formula  symmetry  system  theory  remark  result
dissociative (e,2e) ionization of gas-phase AuCl(NH$_3$) to NH$_3$⁺ and neutral AuCl  -  -  B2GP-PLYP-D3(BJ)//ωB97X-D3(BJ)  not checked against measurements  thermodynamic threshold energy at 0 K 12.08 eV
aqueous cleavage of the Sn-O bond of Sn(OH)3-OGa(OH)2(H2O) (a cluster model of an oxide of In, Ga, Zn or Sn, such as IGZO or ITO) by H3PO4  -  3 additional explicit waters, etchant concentration 1 mol/L, via initial coordination of the entering group to the metal  ωB97M-V/SMD//B3LYP-D4  this method missed its lab check; rough, as its top isn't a saddle; the metal has fewer neighbors than in many solids, so may react far more easily than its film; the metal may hold too few waters; ωB97M-V's barriers on metals are below measured ones; forms with a further bridge, which can be much lower, were left out  gas-phase electronic contribution to the activation free energy at 25 °C 137.8 kJ/mol; implicit-solvent correction to the activation free energy at 25 °C -75.9 kJ/mol; zero-point component ΔE$_{ZPE}$ of the Gibbs activation energy at 25 °C -3.6 kJ/mol; thermal enthalpy component of the free energy barrier at 25 °C -2.7 kJ/mol; −TΔS‡ at 25 °C 5.0 kJ/mol
In  I4/mmm  body-centred tetragonal structure, in tension along [001], other stresses relaxed  r2SCAN  in r2SCAN the structure is unstable, or nearly so, even before it's strained  [100] lateral strain at a longitudinal tensile strain of 15% -4.6 %; [100] lateral strain at a longitudinal tensile strain of 17.5% -5.1 %; [100] lateral strain at a longitudinal tensile strain of 20% -5.5 %; [100] lateral strain at a longitudinal tensile strain of 22.5% -5.8 %; [100] lateral strain at a longitudinal tensile strain of 25% -6.0 %; [100] lateral strain at a longitudinal tensile strain of 27.5% -6.2 %
aqueous cleavage of the Si-B bond of Si(OH)3-BH3⁻ (a cluster model of boron-doped silicon) by OH⁻  -  microsolvated by 3 additional H2O, c(etchant) = 1 mol/L, dissociative path  ωB97M-V/SMD//B3LYP-D4  this method missed its lab check; continuum solvation is poor at so high a charge  gas-phase electronic contribution to the activation free energy at 25 °C 297.2 kJ/mol; implicit-solvent correction to the activation free energy at 25 °C -225.0 kJ/mol; zero-point component ΔE$_{ZPE}$ of the Gibbs activation energy at 25 °C 7.3 kJ/mol; thermal enthalpy component of the free energy barrier at 25 °C -5.6 kJ/mol; −TΔS‡ at 25 °C 64.3 kJ/mol